DFT results

With DFT-PBEsol, we obtain for K2Na2SnO4 (#12) a Hill shear modulus of 29.70 GPa, a Hill-averaged Young's modulus of 74.31 GPa, a VRH Poisson's ratio of 0.251, a polycrystalline P-wave velocity of 5.006 km s⁻¹ and a S-wave velocity of the polycrystalline material of 2.888 km s⁻¹.
Calculations on CoNi4 (Immm) with MEAM (force field) yield a Hill shear modulus of 92.62 GPa, a Hill-averaged Young's modulus of 240.2 GPa, a VRH Poisson's ratio of 0.297, a polycrystalline P-wave velocity of 6.003 km s⁻¹, a S-wave velocity of the polycrystalline material of 3.227 km s⁻¹ and an elastic-constant Debye temperature T_D of 482.8 K.
With EAM (force field), we obtain for MoAl7 (#10) a Hill shear modulus of 23.37 GPa, a Hill-averaged Young's modulus of 62.91 GPa, a VRH Poisson's ratio of 0.346, a polycrystalline P-wave velocity of 5.297 km s⁻¹, a S-wave velocity of the polycrystalline material of 2.571 km s⁻¹ and an elastic-constant Debye temperature T_D of 336.4 K.
With SevenNet-l3i5 (machine-learned potential), we obtain for BaRu2Sn2 (#139) a Hill shear modulus of 17.20 GPa, a Hill-averaged Young's modulus of 48.14 GPa, an elastic constant C11 of 117.9 GPa, an elastic constant C12 of 76.70 GPa, an elastic constant C13 of 61.53 GPa and an elastic constant C33 of 93.97 GPa.
With PET-OMAD-S (machine-learned potential), we obtain for Sr2CaSbBrCl2 (#123) a Hill shear modulus of 18.18 GPa, a Hill-averaged Young's modulus of 45.64 GPa, an elastic constant C11 of 68.41 GPa, an elastic constant C12 of 8.26 GPa, an elastic constant C13 of 10.08 GPa and an elastic constant C33 of 88.32 GPa.
Calculations on Cd3MgSe2Te2 (P3m1) with PET-OMat-S (machine-learned potential) yield a Hill shear modulus of 13.80 GPa, a Hill-averaged Young's modulus of 37.03 GPa, an elastic constant C11 of 58.58 GPa, an elastic constant C12 of 32.08 GPa, an elastic constant C13 of 26.01 GPa and an elastic constant C33 of 66.30 GPa.
With DFT-PBEsol, we obtain for InAl2B2N5 (Imm2) a Hill shear modulus of 131.2 GPa, a Hill-averaged Young's modulus of 330.9 GPa, a VRH Poisson's ratio of 0.261, a polycrystalline P-wave velocity of 9.274 km s⁻¹ and a S-wave velocity of the polycrystalline material of 5.276 km s⁻¹.
With MACE-MPA-0 (machine-learned potential), we obtain for Rb4RuO4 (C2/m) a Hill shear modulus of 12.83 GPa, a Hill-averaged Young's modulus of 32.97 GPa, a VRH Poisson's ratio of 0.285, a polycrystalline P-wave velocity of 3.195 km s⁻¹, a S-wave velocity of the polycrystalline material of 1.752 km s⁻¹ and an elastic-constant Debye temperature T_D of 206.4 K.
With DFT-PBEsol, we obtain for Pb2MgSnTe4 (#10) a Hill shear modulus of 25.37 GPa, a Hill-averaged Young's modulus of 64.33 GPa, a VRH Poisson's ratio of 0.268, a polycrystalline P-wave velocity of 3.344 km s⁻¹, a S-wave velocity of the polycrystalline material of 1.883 km s⁻¹ and an elastic-constant Debye temperature T_D of 198.6 K.
With PET-OMAD-S (machine-learned potential), we obtain for ZnSiO3 (#155) a Hill shear modulus of 86.34 GPa, a Hill-averaged Young's modulus of 229.5 GPa, an elastic constant C11 of 357.8 GPa, an elastic constant C12 of 213.0 GPa, an elastic constant C13 of 112.3 GPa and an elastic constant C33 of 427.7 GPa.
Calculations on InAl5N6 (P31m) with DFT-PBEsol yield a Hill shear modulus of 106.4 GPa, a Hill-averaged Young's modulus of 269.1 GPa, an elastic constant C11 of 345.6 GPa, an elastic constant C12 of 129.1 GPa and an elastic constant C13 of 103.9 GPa.
Calculations on Sc4PdAg3 (#123) with MACE-MPA-0 (machine-learned potential) yield a Hill shear modulus of 30.86 GPa, a Hill-averaged Young's modulus of 81.38 GPa, an elastic constant C11 of 102.0 GPa, an elastic constant C12 of 61.34 GPa, an elastic constant C13 of 60.05 GPa and an elastic constant C33 of 105.9 GPa.
Calculations on In6P5As (#115) with PET-OMAD-S (machine-learned potential) yield a Hill shear modulus of 30.36 GPa, a Hill-averaged Young's modulus of 78.46 GPa, an elastic constant C11 of 110.4 GPa, an elastic constant C12 of 29.06 GPa, an elastic constant C13 of 49.81 GPa and an elastic constant C33 of 87.99 GPa.
Calculations on MoCuAl2 (#123) with PET-OMat-S (machine-learned potential) yield a Hill shear modulus of 76.15 GPa, a Hill-averaged Young's modulus of 194.7 GPa, an elastic constant C11 of 208.6 GPa, an elastic constant C12 of 110.3 GPa, an elastic constant C13 of 115.4 GPa and an elastic constant C33 of 221.1 GPa.
With PET-MAD-S 1.6 (machine-learned potential), we obtain for LaZn2InGe (#44) (remark: doubtful: the cell is unstable against strain in DFT) a Hill shear modulus of 30.48 GPa, a Hill-averaged Young's modulus of 80.69 GPa, a VRH Poisson's ratio of 0.324, a polycrystalline P-wave velocity of 4.026 km s⁻¹, a S-wave velocity of the polycrystalline material of 2.056 km s⁻¹ and an elastic-constant Debye temperature T_D of 248.4 K.
Calculations on Ta4ZnGeC2 (#187) with PET-OMAD-S (machine-learned potential) yield a Hill shear modulus of 91.40 GPa, a Hill-averaged Young's modulus of 235.2 GPa, an elastic constant C11 of 287.0 GPa, an elastic constant C12 of 121.2 GPa, an elastic constant C13 of 143.2 GPa and an elastic constant C33 of 262.8 GPa.